Q: What does HSE06 give for a Ga-on-In substitution in c-In$_2$O$_3$ (charge +1, spin 1/2, on the In site with 6 O at a mean 2.18 Å, about C1 symmetry, nucleus: In with 5 O at 2.09 to 2.19 Å, 2.54 Å from the atom with the most spin) (remark: the isotropic part lacks core polarization)?
A: The isotropic part of the ¹¹⁵In hyperfine interaction is -225 MHz and the b(¹¹⁵In) (A∥ = a + 2b) is -2.37 MHz.

Q: What does r²SCAN on HSE06 geometries give for a F-on-O substitution next to a Li-on-Zn substitution in ZnGaInO$_4$ (space group #10) (Ga and Zn ordered in rows, charge +1, spin 1/2, on the O site with 3 In and 1 Zn at a mean 2.12 Å, about Cs symmetry, nucleus: In with 6 O at 2.14 to 2.24 Å, 4.58 Å from the atom with the most spin, mean of 2 alike) (remark: the isotropic part lacks core polarization)?
A: The isotropic part of the ¹¹⁵In hyperfine interaction is -25.4 MHz and the b(¹¹⁵In) (A∥ = a + 2b) is 0.46 MHz.